Computed values

* (11-20)-oriented Y4Ag2InGa surface (No. 166), 12.8 Å thin film: DFT-r2SCAN surface formation energy 1.08 J m⁻²
* Sr8MgIn2 (Immm), (010) surface, 9.6 Å film: DFT-r2SCAN surface formation energy 0.45 J m⁻²
* (100)-oriented ZrSbSe surface (No. 71), 9.4 Å thin film: PET-OMAD-S (machine-learned potential) surface formation energy 1.08 J m⁻²
* (11-20)-oriented RbNaHg2Br6 surface (No. 148), 3.6 Å thin film: DFT-PBEsol (remark: doubtful: the cells may differ in a second way, such as a distortion that only some of them made, so their differences needn't come from the stated change) surface formation energy 0.09 J m⁻²